Simulation summary

[DFT (PBE)] BiMnO3 (No. 160), under biaxial strain of -3% in the (11-20) plane, other dimensions fixed: largest local spin magnetic moment μ_spin = 3.638 μ_B, strain energy per atom = 18.60 meV per atom, mean biaxial stress (tension positive) = -7.800 GPa [measured: unstrained BiMnO3 (monoclinic perovskite, C2): ordered moment = 3.2 μB (for Mn, 20 K, neutron powder diffraction)]
[PBE+U] MnCoSiO4 (Pnma): largest local spin magnetic moment μ_spin = 4.620 μ_B
[WC] FeNbO4 (No. 63): largest local spin magnetic moment μ_spin = 3.882 μ_B
[WC] EuMg2Sb2 (P-3m1), on the lattice of CaMg2Sb2: largest local spin magnetic moment μ_spin = 6.812 μ_B
[PW91] VF2 (No. 136), ε_biax = +1% in the (001) plane: largest local spin magnetic moment μ_spin = 2.602 μ_B, strain energy per atom = 0.793 meV per atom, mean biaxial stress (tension positive) = 1.334 GPa
[HSE06 hybrid DFT] LiVF3 (P63/mmc) (remark: not the ground state): largest local spin magnetic moment μ_spin = 2.263 μ_B
[r2SCAN meta-GGA] Na3V2SbO6 (No. 12): largest local spin magnetic moment μ_spin = 2.510 μ_B
[HSE06 hybrid DFT] Nd2MnO4 (No. 69): largest local spin magnetic moment μ_spin = 3.708 μ_B
[HSE06 hybrid DFT] ilmenite-type MnSnO3: largest local spin magnetic moment μ_spin = 4.563 μ_B
[DFT (PBEsol)] AgInV2O6 (No. 123) (remark: doubtful): largest local spin magnetic moment μ_spin = 0.309 μ_B
[DFT (PBEsol)] MnFe2Al (No. 139), pressurized to 6 GPa: largest local spin magnetic moment μ_spin = 2.097 μ_B
[DFT (PBE)] VMoSe3Te (No. 156): largest local spin magnetic moment μ_spin = 0.770 μ_B
[DFT (PBEsol)] MnTe (No. 36), uniaxially strained by +1.5% along [010]: largest local spin magnetic moment μ_spin = 4.038 μ_B [measured: unstrained MnTe (NiAs type, P63/mmc): ordered moment = 5 μB (for Mn)]
[HSE06 hybrid DFT] NbV3O8 (No. 8), ferromagnetic configuration: largest local spin magnetic moment μ_spin = 1.355 μ_B
[PBE+U] BaCoCrF7 (C2/c): largest local spin magnetic moment μ_spin = 2.900 μ_B
[optB88-vdW] Li2MnFeO4 (No. 3), uniaxially strained by +0.75% along [010]: largest local spin magnetic moment μ_spin = 3.513 μ_B
[PBE+U] BaCdCr4O8 (Imm2): largest local spin magnetic moment μ_spin = 2.940 μ_B
[PBE+U] Ca6VCo3O12 (No. 5): largest local spin magnetic moment μ_spin = 2.670 μ_B
[DFT-LDA] CuFeV4O12 (P-1), +1% uniaxial strain along [100]: largest local spin magnetic moment μ_spin = 3.393 μ_B, strain energy per atom = 0.109 meV per atom, uniaxial stress (+ tensile, − compressive) = 0.346 GPa
[DFT (PBE)] La3Ni8Si6 (No. 69): largest local spin magnetic moment μ_spin = 0.000 μ_B
[rSCAN] Cs2CuF6 (No. 225), ε_biax = -1.5% in the (001) plane: largest local spin magnetic moment μ_spin = 0.553 μ_B
[PBE+D3(BJ)] TiMo2ReS8 (No. 156), ε_biax = +3% in the (0001) plane: largest local spin magnetic moment μ_spin = 0.091 μ_B, strain energy per atom = 20.93 meV per atom, mean biaxial stress (tension positive) = 6.228 GPa
[r2SCAN meta-GGA] Cu2Ni2O3 (Fddd): largest local spin magnetic moment μ_spin = 1.340 μ_B
[DFT (PBEsol)] gamma-NaFeO2, initial structure: P41212 (remark: not the ground state): largest local spin magnetic moment μ_spin = 3.585 μ_B [measured: NaFeO2 (β, Pna21): ordered moment = 4.2 μB (for Fe, 290 K)]